Computed values

| Formula | Space group | System | Theory | Remark | Net magnetic moment [μB/atom] |
|---|---|---|---|---|---|
| trigonal Ta₂MoCo₉ (0001) surface | P3̄m1 | 6.2 Å slab | PBEsol+SOC | - | 0.53 |
| tetragonal Hf₃ZrFe₄ (110) surface | P4/mmm | 4.4 Å slab | r²SCAN | - | 0.57 |
| orthorhombic HfVSn₂O₈ | Immm | - | vdW-DF2 | - | 0.08 |
| tetragonal FeRh₂Ge (100) surface | I4/mmm | 7.9 Å slab | WC | - | 0.96 |
| trigonal BaMoWO₆ | P312 | - | SCAN | - | 0.22 |
| tetragonal NaLiMnI₄ | I4̄ | - | TASK | - | 0.71 |
| monoclinic RbKMoCl₄Br₂ | C2 | - | HISS | - | 0.22 |
| CsRbVF2Br4 | I-4m2 | - | TASK | - | 0.11 |
| orthorhombic Fe₃B₂ | Immm | - | MS0 | - | 1.20 |
| orthorhombic In₂MnTeO₈ (100) surface | Cmmm | 9.9 Å slab | HSE06 | - | 0.14 |
| Fe4RhPt | P2/m | - | PBEsol | - | 2.10 |
| WRh₂Co | - | (100) slab, thickness ≈ 8 Å, indexed as {0001} in the underlying hexagonal cell, Mo substituted for the outermost Co | HISS | - | 0.30 |
| tetragonal Ni₈P (101) surface | I4/mmm | 9.4 Å slab | r²SCAN | - | 0.49 |
| monoclinic Li₅RuO₄ | C2/m | - | HSE03 | - | 0.30 |
| FrVTe2 | C2/c | (001) surface, 5.6 Å film | HSE06 | - | 0.50 |
| orthorhombic Rh₆NiAl₅ (010) surface | Cmmm | 18.8 Å slab | HISS | - | 0.16 |
| Mn2ZnO6 | P-31m | (10-10) surface, 12.4 Å film | r²SCAN | - | 0.44 |
| tetragonal Ce₂Pd₂Cd (100) surface | P4/mbm | 3.8 Å slab | PBEsol | - | 0.47 |
| trigonal BaIrSbO₆ (112̄0) surface | P312 | 5.3 Å slab | r2SCAN+D3(BJ) | - | 0.00 |
| tetragonal ScCoNiGe₂ | I4̄m2 | - | HSE06 | - | 0.30 |
| La2NiO4 | Cmce | - | HSE06 | doubtful: the run may have ended in a false, metastable or unconverged electronic or spin state | 0.08 |
| orthorhombic Co₆CuAg | Pmm2 | - | HSE06 | doubtful: the cell isn't fully relaxed | 1.52 |
| cubic CrRh₃ (311) surface | Pm3̄m | 6.8 Å slab | r²SCAN | - | 0.53 |
| MnPt2Al | P4/mmm | (110) surface, 8.0 Å film | PBEsol+SOC | not the ground state | 1.02 |